{"compound": "HgZn3SeTe3", "space_group": "P3m1", "system": "Sb replacing Te (Sb(Te)) (next to 1 Hg and 3 Zn), 1-in-12 replacement", "method": "PET-MAD-S 1.6+D3(BJ) (machine-learned potential)", "ΔE_sub [eV]": 1.2}
{"compound": "Mg2LaPd", "space_group": "Cmcm", "system": "Al substituting for Mg, 1 in 12", "method": "optPBE-vdW", "ΔE_sub [eV]": -0.4}